Pb2Sn2S3Se in No. 8 by GGA-PBEsol (remark: doubtful: the cell and its end members may not have kept one structure) -> energy of mixing from Pb4S3Se and Sn4S3Se in the C2/m structure 3.806 meV/atom
PbSn3S3Se in No. 8 by HSE06 (remark: doubtful: the cell and its end members may not have kept one structure) -> energy of mixing from Pb4S3Se and Sn4S3Se in the C2/m structure -4.011 meV/atom